Cr on Ti's site in rutile TiO2 (P42/mnm) (charge +2, atom: Ti with 6 O at 1.84 to 2.22 Å, 3.6 Å from the defect) was studied in r²SCAN ΔSCF (remark: such values missed their lab check, which had only other elements), where its Ti 2p core-electron binding energy shift (ΔCEBE) relative to the pristine lattice equals -0.13 eV, its initial-state contribution to the Ti 2p core-level shift relative to the perfect crystal equals -0.19 eV and its screening contribution to the Ti 2p binding-energy shift with respect to the pristine crystal equals 0.06 eV.